First-principles data

When a surface Ti atom (bonded to 3 N, and to 2 O of the adsorbate; 0.1 Å above the adsorbate-free surface's top heavy atom) beside reacted RuO4 (split into Ru (on Ti) and 4 × O (on Ti)) on bare TiN(111), ending in Ti (surface coverage 1.08 nm⁻²) is calculated with r2SCAN on r2SCAN+rVV10 geometries (remark: other products may be lower), the ground-state Bader charge of Ti is 1.70 e and the Ti Bader charge (core-hole state, incl. hole charge) is 1.34 e.

When a surface Ti atom (bonded to 5 O, and to C of the adsorbate; 0.7 Å below the adsorbate-free surface's top heavy atom) beside intact adsorbed pyrrole on bare anatase TiO2(101) (coverage 0.86 per nm²) is calculated with r2SCAN on r2SCAN+rVV10 geometries (remark: less sure, as electrons probably drifted into a level that the hole pulls down), the Ti Bader charge (core-hole state, incl. hole charge) is 2.04 e.